Task: estimate the RPBE//r²SCAN+rVV10 result for an inhibitor layer of butyltrihydroxysilane (bound by Si(nBu)(OH)3 → SiC4H11O3* + ½ H2) on pristine TiN(100) (slab cell with a surface area of 1.78 nm²) (remark: r2SCAN+rVV10 missed its lab check on layers' densities and losses; its electronic state is in doubt).
Answer: reaction energy per added molecule (from 3.9 to 4.5 per nm²) -1.43 eV, reaction energy per added molecule (from 4.5 to 5 per nm²) 0.94 eV and reaction energy per added molecule (from 5 to 5.6 per nm²) 0.91 eV

Q: What does r²SCAN+rVV10//rev-vdW-DF2 give for the reaction Ru(EtCp)(dmpd)* + O* → Ru(dmpd)* + cyclo[C(CH2CH3)(O)CHCHCHCH]* on Ru(10-15) (dmpd: 2,4-dimethylpentadienyl) (remark: this method puts whole depositions too far uphill)?
A: The reaction energy (each species adsorbed separately) is -0.49 eV.

Q: What does r2SCAN give for an H atom (neighbours Ga at 1.71 Å (which has 3 O), Ga at 1.72 Å (4 O); nearest O at 2.50 and 2.54 Å) at an O vacancy holding one H (charge 0; as H on metal; the missing O was bonded to 3 Ga; nearest metals Ga at 1.7 Å, Ga at 1.9 Å, Ga at 2.2 Å, Zn at 3.1 Å and Ga at 3.1 Å) in amorphous gallium-zinc oxide (2:1 Ga:Zn) (remark: a learned potential made the glass; this form is never the stable one in HSE06)?
A: The net s spin on the atom (in its PAW sphere) is 0.036 electrons.

Q: What does rev-vdW-DF2//r²SCAN+rVV10 give for the removal of one surface atom as RuO4(g) on RuAl(110) surface carrying 4.0 adsorbed oxygen atoms per nm², with no adsorbates beforehand (A = 1.00 nm² per surface cell) (remark: not checked against measurements; an upper bound; r2SCAN+rVV10's magnetism here may be an artefact; this coverage is unstable against its neighbours, or a lower structure was missed)?
A: The removal energy (at the easiest site found, with any ligands taken from the surface) is 9.91 eV.

Task: estimate the r2SCAN result for a Ga atom (neighbours O at 1.83, 1.84, 1.89 and 1.94 Å; nearest metal Ga at 2.95 Å; 4.51 Å from the defect) at an O vacancy (charge +1; the missing O was bonded to 2 In and 1 Zn; nearest metals In at 1.9 Å, In at 2.2 Å, Zn at 2.5 Å, Ga at 3.4 Å and Ga at 3.6 Å) in amorphous form of InGaZnO4 (remark: a learned potential made the glass; this form is never the stable one in HSE06).
Answer: net s spin on the atom (in its PAW sphere) 0.003 electrons, net p spin on the atom (in its PAW sphere) 0.005 electrons and net d spin on the atom (in its PAW sphere) 0.002 electrons

Task: estimate the rev-vdW-DF2 result for an adlayer of SiH3 on Si-terminated HfSi(210) (axes b < c < a) (1.07 nm² cell).
Answer: work function (3.7 per nm²) 4.45 eV, mean Bader charge per adsorbate (3.7 per nm²) -0.44 e, work function (4.7 per nm²) 4.64 eV, mean Bader charge per adsorbate (4.7 per nm²) -0.38 e, work function (5.6 per nm²) 4.77 eV and mean Bader charge per adsorbate (5.6 per nm²) -0.39 e

Q: What does LAK with a full core hole on r²SCAN geometries give for an O atom (neighbours Ga at 1.86 Å (which has 4 O), In at 2.05 Å (5 O), In at 2.10 Å (5 O)) in amorphous mixed oxide of indium, gallium and zinc in the atomic proportions 4:1:1 (quenched sample no. 3, free of defects, convolved with a 1 eV broadening function, energies calibrated on the observed peak of ZnO) (remark: such values missed their lab check; a learned potential made the glass)?
A: The peak energy of the O K-edge absorption (5th of 5 peaks) is 546.7 eV.

Task: estimate the harmonic transition-state theory on r²SCAN+rVV10//rev-vdW-DF2 result for the reaction Ir(cyclo[C(CHCH3)CHCHCHCH])(cod)* → Ir(cod)* + cyclo[C(CHCH3)CHCHCHCH]* on Al/Ir-terminated IrAl(110) (cod: 1,5-cyclooctadiene) (remark: the same calculation in rev-vdW-DF2 missed its lab check on barriers).
Answer: log10 of the forward rate constant in s⁻¹ (200 °C) 12.7, log10 of the forward rate constant in s⁻¹ (300 °C) 12.9, log10 of the forward rate constant in s⁻¹ (400 °C) 13.0 and log10 of the backward rate constant in s⁻¹ (300 °C, per site at unit coverages) 2.5

Task: estimate the RPBE result for one helium atom captured by a single vacancy in nickel (Ni) [Fm-3m] (ferromagnetic, vacancies in equilibrium, under 1 bar of He, if no compound forms) (remark: not checked against measurements).
Answer: log10 of the solubility in He atoms per host atom (100 °C) -50.9, log10 of the solubility in He atoms per host atom (400 °C) -30.9 and log10 of the solubility in He atoms per host atom (800 °C) -21.6

Q: What does PBE0-D3(BJ) give for the gas-phase reaction Mg(NHtBu)2 → Mg(NHtBu) + NHtBu?
A: The Mg-N distance to the leaving ligand in the reactant is 1.898 Å, the total Wiberg-Mayer bond order to the leaving ligand is 0.42, the relaxed force constant of the bond that breaks is 262 N/m, the Bader charge on the leaving ligand in the reactant is -0.84 e and the electronic dissociation energy to unrelaxed fragments is 319 kJ/mol.

Task: estimate the transition-state theory on r²SCAN+rVV10 (no better than guessing on published processes) result for the initial uptake of tricarbonyl(trimethylenemethane)ruthenium after the inhibitor acetic acid (100 Pa; a full layer wherever it stays) on bare Ru(0001) versus amorphous SiO2 with 4.1 OH per nm² (precursor at 10 Pa) (remark: this method missed its lab check on sticking probabilities; first steps on ideal surfaces, not a film's selectivity; one patch of a glass that a learned potential made; the reference surface relaxed to a lower form; the slab has a lower form; this approach missed its lab check on selectivity; uptake on Ru(0001) is rough; uptake on SiO2 may be too high).
Answer: log10 of the uptake rate on Ru(0001) over that on SiO2 (150 °C) -7.9 and log10 of the uptake rate on Ru(0001) over that on SiO2 (250 °C) -6.3

Q: What does PBEsol (partly with r²SCAN force constants) + T-matrix and Boltzmann transport give for the point defect Ag_{C} in beta-carborundum (1E20 defects/cc, defect charge +3, free-carrier scattering off) (remark: the same calculation in r2SCAN missed its lab check on dopants that give free carriers; from a small supercell, whose images affect the defect strongly)?
A: The lattice thermal conductivity at 300 K (with only the defect's mass change) is 186 W/(m K).